Compound & Space group & Functional & Remark & Result \\
\hline
Ni$_5$Au$_4$ & I4/mmm, No. 139 & EAM (force field) & - & Hill-averaged shear modulus G$_H$ 35.30 GPa; polycrystalline Young's modulus (Hill) 97.52 GPa; elastic stiffness constant C$_{11}$ 202.9 GPa; elastic stiffness constant C$_{12}$ 84.22 GPa; elastic stiffness constant C$_{13}$ 122.5 GPa; elastic stiffness constant C$_{33}$ 166.4 GPa \\
Sc$_3$ZnAl$_3$Ge$_2$ & P$\bar{6}$2m, No. 189 & MACE-MPA-0 (machine-learned potential) & - & Hill-averaged shear modulus G$_H$ 51.59 GPa; polycrystalline Young's modulus (Hill) 130.1 GPa; elastic stiffness constant C$_{11}$ 143.2 GPa; elastic stiffness constant C$_{12}$ 63.44 GPa; elastic stiffness constant C$_{13}$ 60.22 GPa; elastic stiffness constant C$_{33}$ 160.5 GPa \\
SrCa$_2$Ga$_2$ & I4/mmm, No. 139 & PET-MAD-S 1.6 (machine-learned potential) & - & Hill-averaged shear modulus G$_H$ 15.94 GPa; polycrystalline Young's modulus (Hill) 41.08 GPa; elastic stiffness constant C$_{11}$ 41.42 GPa; elastic stiffness constant C$_{12}$ 25.78 GPa; elastic stiffness constant C$_{13}$ 22.58 GPa; elastic stiffness constant C$_{33}$ 73.40 GPa \\
GaSiGe2C3N & Pm & PET-OMAD-S (machine-learned potential) & - & Hill-averaged shear modulus G$_H$ 141.0 GPa; polycrystalline Young's modulus (Hill) 337.9 GPa; maximum phonon frequency at Γ (simulation cell) 802.8 cm⁻¹; mixing enthalpy with respect to Pm GaSi$_3$C$_3$N and Pm GaGe$_3$C$_3$N 20.58 meV per atom; Poisson's ratio (Voigt–Reuss–Hill average) 0.198; Vickers hardness (empirical model) 21.30 GPa \\
BaSr$_2$CaO$_4$ & P4/mmm, No. 123 & DFT-HSE06 & - & Hill-averaged shear modulus G$_H$ 54.32 GPa; polycrystalline Young's modulus (Hill) 135.4 GPa; Poisson's ratio (Voigt–Reuss–Hill average) 0.247; longitudinal sound velocity v$_l$ (polycrystalline) 5.733 km/s; isotropic aggregate V$_S$ 3.324 km/s; θ$_D$ from the mean sound velocity 422.3 K \\
Sr$_3$Ca$_3$SnSi$_2$ & P$\bar{6}$2c, No. 190 & PET-MAD-S 1.6 (machine-learned potential) & - & Hill-averaged shear modulus G$_H$ 23.21 GPa; polycrystalline Young's modulus (Hill) 57.25 GPa; maximum phonon frequency at Γ (simulation cell) 230.9 cm⁻¹; mixing enthalpy with respect to P$\bar{6}$2m SrCaSn and P$\bar{6}$2m SrCaSi 4.187 meV per atom; Poisson's ratio (Voigt–Reuss–Hill average) 0.233; longitudinal sound velocity v$_l$ (polycrystalline) 4.539 km/s \\
ZnSnO$_3$ & R32, No. 155 & SevenNet-l3i5 (machine-learned potential) & - & Hill-averaged shear modulus G$_H$ 48.60 GPa; polycrystalline Young's modulus (Hill) 131.7 GPa; elastic stiffness constant C$_{11}$ 241.9 GPa; elastic stiffness constant C$_{12}$ 136.7 GPa; elastic stiffness constant C$_{13}$ 95.26 GPa; elastic stiffness constant C$_{33}$ 227.7 GPa \\
Li2Hf3ZrN6 & Cm & PET-OMat-S (machine-learned potential) & - & Hill-averaged shear modulus G$_H$ 72.67 GPa; polycrystalline Young's modulus (Hill) 183.7 GPa; maximum phonon frequency at Γ (simulation cell) 678.0 cm⁻¹; mixing enthalpy with respect to P$\bar{3}$m1 LiHf$_2$N$_3$ and P$\bar{3}$m1 LiZr$_2$N$_3$ 1.000 meV per atom; Poisson's ratio (Voigt–Reuss–Hill average) 0.264; longitudinal sound velocity v$_l$ (polycrystalline) 5.143 km/s \\
SrAgCrSe$_3$ & P2$_1$/m, No. 11 & PET-OMat-S (machine-learned potential) & - & Hill-averaged shear modulus G$_H$ 22.50 GPa; polycrystalline Young's modulus (Hill) 58.47 GPa; Poisson's ratio (Voigt–Reuss–Hill average) 0.300 \\
Y$_{12}$SiGeTe$_6$Se$_4$ & C2/m, No. 12 & PET-MAD-S 1.6 (machine-learned potential) & - & Hill-averaged shear modulus G$_H$ 31.50 GPa; polycrystalline Young's modulus (Hill) 80.62 GPa; maximum phonon frequency at Γ (simulation cell) 328.7 cm⁻¹; mixing enthalpy with respect to C2/m Y$_6$SiTe$_3$Se$_2$ and C2/m Y$_6$GeTe$_3$Se$_2$ -0.439 meV per atom; Poisson's ratio (Voigt–Reuss–Hill average) 0.280; longitudinal sound velocity v$_l$ (polycrystalline) 4.222 km/s \\
ZnCoTe$_2$O$_6$ & P2$_1$/c, No. 14 & MACE-MPA-0 (machine-learned potential) & - & Hill-averaged shear modulus G$_H$ 38.68 GPa; polycrystalline Young's modulus (Hill) 102.2 GPa; maximum phonon frequency at Γ (simulation cell) 650.6 cm⁻¹; mixing enthalpy with respect to Pnma CoTeO$_3$ and Pnma ZnTeO$_3$ 5.355 meV per atom; Poisson's ratio (Voigt–Reuss–Hill average) 0.322; longitudinal sound velocity v$_l$ (polycrystalline) 4.854 km/s \\
half-Heusler MnPtSn & - & PET-OMat-S (machine-learned potential) & - & Hill-averaged shear modulus G$_H$ 23.26 GPa; polycrystalline Young's modulus (Hill) 65.17 GPa; elastic stiffness constant C$_{11}$ 137.2 GPa; elastic stiffness constant C$_{12}$ 95.80 GPa; elastic stiffness constant C$_{44}$ 25.14 GPa; Poisson's ratio (Voigt–Reuss–Hill average) 0.401 \\
LaPtBi & P6$_3$mc, No. 186 & MACE-MPA-0 (machine-learned potential) & - & Hill-averaged shear modulus G$_H$ 20.16 GPa; polycrystalline Young's modulus (Hill) 54.68 GPa; elastic stiffness constant C$_{11}$ 92.32 GPa; elastic stiffness constant C$_{12}$ 67.01 GPa; elastic stiffness constant C$_{13}$ 50.89 GPa; elastic stiffness constant C$_{33}$ 66.96 GPa \\
Cs$_4$H$_2$FBr & Pmmm, No. 47 & DFT-PBEsol & - & Hill-averaged shear modulus G$_H$ 7.09 GPa; polycrystalline Young's modulus (Hill) 18.17 GPa; maximum phonon frequency at Γ (simulation cell) 613.8 cm⁻¹; Poisson's ratio (Voigt–Reuss–Hill average) 0.282; longitudinal sound velocity v$_l$ (polycrystalline) 2.482 km/s; isotropic aggregate V$_S$ 1.367 km/s \\
Pd$_6$NiAl$_2$ & Fmmm, No. 69 & PET-OMat-S (machine-learned potential) & - & Hill-averaged shear modulus G$_H$ 52.67 GPa; polycrystalline Young's modulus (Hill) 142.2 GPa; Poisson's ratio (Voigt–Reuss–Hill average) 0.350; longitudinal sound velocity v$_l$ (polycrystalline) 4.867 km/s; isotropic aggregate V$_S$ 2.335 km/s; θ$_D$ from the mean sound velocity 321.7 K \\
Cd$_2$Hg$_4$SeS$_5$ & P1, No. 1 & Stillinger-Weber (force field) & - & Hill-averaged shear modulus G$_H$ 28.00 GPa; polycrystalline Young's modulus (Hill) 73.25 GPa; maximum phonon frequency at Γ (simulation cell) 357.2 cm⁻¹; mixing enthalpy with respect to Cc CdHg$_2$Se$_3$ and Cc CdHg$_2$S$_3$ 1.310 meV per atom; Poisson's ratio (Voigt–Reuss–Hill average) 0.308; longitudinal sound velocity v$_l$ (polycrystalline) 3.833 km/s \\
BaScCuSe$_3$ & Cmcm, No. 63 & DFT-PBEsol & - & Hill-averaged shear modulus G$_H$ 32.56 GPa; polycrystalline Young's modulus (Hill) 81.92 GPa; Poisson's ratio (Voigt–Reuss–Hill average) 0.258 \\
Hf5TiCuTe2 & Amm2 & PET-OMAD-S (machine-learned potential) & - & Hill-averaged shear modulus G$_H$ 55.74 GPa; polycrystalline Young's modulus (Hill) 145.2 GPa; maximum phonon frequency at Γ (simulation cell) 235.2 cm⁻¹; mixing enthalpy with respect to P$\bar{6}$2m Hf$_6$CuTe$_2$ and P$\bar{6}$2m Ti$_6$CuTe$_2$ 21.95 meV per atom; Poisson's ratio (Voigt–Reuss–Hill average) 0.302; longitudinal sound velocity v$_l$ (polycrystalline) 4.093 km/s \\
InAlPSb & P3m1, No. 156 & PET-MAD-S 1.6 (machine-learned potential) & - & Hill-averaged shear modulus G$_H$ 28.01 GPa; polycrystalline Young's modulus (Hill) 72.14 GPa; elastic stiffness constant C$_{11}$ 96.44 GPa; elastic stiffness constant C$_{12}$ 41.58 GPa; elastic stiffness constant C$_{13}$ 28.61 GPa; elastic stiffness constant C$_{33}$ 119.8 GPa \\
Cd$_6$Te$_4$SSe & Cm, No. 8 & PET-OMat-S (machine-learned potential) & - & Hill-averaged shear modulus G$_H$ 13.39 GPa; polycrystalline Young's modulus (Hill) 35.95 GPa; maximum phonon frequency at Γ (simulation cell) 234.2 cm⁻¹; mixing enthalpy with respect to Cm Cd$_6$S$_5$Se and Cm Cd$_6$Te$_5$Se 10.89 meV per atom; Poisson's ratio (Voigt–Reuss–Hill average) 0.342; longitudinal sound velocity v$_l$ (polycrystalline) 3.224 km/s \\
BaCuAgO$_2$ & C2/c, No. 15 & MACE-MPA-0 (machine-learned potential) & - & Hill-averaged shear modulus G$_H$ 15.76 GPa; polycrystalline Young's modulus (Hill) 42.89 GPa; maximum phonon frequency at Γ (simulation cell) 564.9 cm⁻¹; mixing enthalpy with respect to I41/amd BaCu$_2$O$_2$ and I41/amd BaAg$_2$O$_2$ -6.668 meV per atom; Poisson's ratio (Voigt–Reuss–Hill average) 0.361; longitudinal sound velocity v$_l$ (polycrystalline) 3.419 km/s \\
HfZr$_2$Co$_4$Si$_4$ & Imm2, No. 44 & MACE-MPA-0 (machine-learned potential) & - & Hill-averaged shear modulus G$_H$ 112.6 GPa; polycrystalline Young's modulus (Hill) 283.1 GPa; maximum phonon frequency at Γ (simulation cell) 414.0 cm⁻¹; mixing enthalpy with respect to Immm Hf$_3$Co$_4$Si$_4$ and Immm Zr$_3$Co$_4$Si$_4$ -7.103 meV per atom; Poisson's ratio (Voigt–Reuss–Hill average) 0.257; longitudinal sound velocity v$_l$ (polycrystalline) 6.757 km/s \\
LaRuIrB2 & I-4m2 & PET-OMat-S (machine-learned potential) & - & Hill-averaged shear modulus G$_H$ 72.11 GPa; polycrystalline Young's modulus (Hill) 181.7 GPa; elastic stiffness constant C$_{11}$ 296.1 GPa; elastic stiffness constant C$_{12}$ 104.3 GPa; elastic stiffness constant C$_{13}$ 45.45 GPa; elastic stiffness constant C$_{33}$ 193.3 GPa \\
YFeGe$_2$ & R$\bar{3}$m, No. 166 & MACE-MPA-0 (machine-learned potential) & not the ground state & Hill-averaged shear modulus G$_H$ 45.10 GPa; polycrystalline Young's modulus (Hill) 117.3 GPa; elastic stiffness constant C$_{11}$ 184.3 GPa; elastic stiffness constant C$_{12}$ 67.95 GPa; elastic stiffness constant C$_{13}$ 61.18 GPa; elastic stiffness constant C$_{33}$ 140.6 GPa \\
BeZnS2 & Pna21 & PET-OMAD-S (machine-learned potential) & - & Hill-averaged shear modulus G$_H$ 45.83 GPa; polycrystalline Young's modulus (Hill) 116.2 GPa; Poisson's ratio (Voigt–Reuss–Hill average) 0.268; longitudinal sound velocity v$_l$ (polycrystalline) 6.443 km/s; isotropic aggregate V$_S$ 3.626 km/s; θ$_D$ from the mean sound velocity 471.8 K \\
CuIr3In8 & Pm-3m & DFT-PBEsol & doubtful & Hill-averaged shear modulus G$_H$ 31.85 GPa; polycrystalline Young's modulus (Hill) 86.86 GPa; Poisson's ratio (Voigt–Reuss–Hill average) 0.364; longitudinal sound velocity v$_l$ (polycrystalline) 3.796 km/s; isotropic aggregate V$_S$ 1.757 km/s; θ$_D$ from the mean sound velocity 213.9 K \\
BiSeCl & P2$_1$/m, No. 11 & r²SCAN+D3(BJ) & - & Hill-averaged shear modulus G$_H$ 10.98 GPa; polycrystalline Young's modulus (Hill) 28.00 GPa; Poisson's ratio (Voigt–Reuss–Hill average) 0.275 \\
CdHgZn$_2$Te$_2$Se$_2$ & Pm, No. 6 & PET-MAD-S 1.6 (machine-learned potential) & - & Hill-averaged shear modulus G$_H$ 18.04 GPa; polycrystalline Young's modulus (Hill) 47.90 GPa; maximum phonon frequency at Γ (simulation cell) 197.8 cm⁻¹; mixing enthalpy with respect to Pm CdHgZn$_2$Te$_4$ and Pm CdHgZn$_2$Se$_4$ 11.41 meV per atom; Poisson's ratio (Voigt–Reuss–Hill average) 0.328; longitudinal sound velocity v$_l$ (polycrystalline) 3.376 km/s \\
Sr$_5$N$_2$SeS & Cm, No. 8 & PET-MAD-S 1.6 (machine-learned potential) & - & Hill-averaged shear modulus G$_H$ 26.41 GPa; polycrystalline Young's modulus (Hill) 67.22 GPa; maximum phonon frequency at Γ (simulation cell) 369.8 cm⁻¹; mixing enthalpy with respect to C2/m Sr$_5$N$_2$S$_2$ and C2/m Sr$_5$N$_2$Se$_2$ 2.701 meV per atom; Poisson's ratio (Voigt–Reuss–Hill average) 0.272; longitudinal sound velocity v$_l$ (polycrystalline) 4.529 km/s \\
Cd$_2$Hg$_4$S$_3$Se$_3$ & Cm, No. 8 & optPBE-vdW & - & Hill-averaged shear modulus G$_H$ 12.53 GPa; polycrystalline Young's modulus (Hill) 34.46 GPa; Poisson's ratio (Voigt–Reuss–Hill average) 0.375 \\
IrCo2Al4 & Cmmm & MACE-MPA-0 (machine-learned potential) & - & Hill-averaged shear modulus G$_H$ 88.17 GPa; polycrystalline Young's modulus (Hill) 224.4 GPa; Poisson's ratio (Voigt–Reuss–Hill average) 0.273; longitudinal sound velocity v$_l$ (polycrystalline) 6.266 km/s; isotropic aggregate V$_S$ 3.504 km/s; θ$_D$ from the mean sound velocity 484.0 K \\
Hf6InN & R-3 & PET-OMat-S (machine-learned potential) & - & Hill-averaged shear modulus G$_H$ 52.34 GPa; polycrystalline Young's modulus (Hill) 137.0 GPa; elastic stiffness constant C$_{11}$ 184.2 GPa; elastic stiffness constant C$_{12}$ 84.73 GPa; elastic stiffness constant C$_{13}$ 80.73 GPa; elastic stiffness constant C$_{33}$ 218.8 GPa \\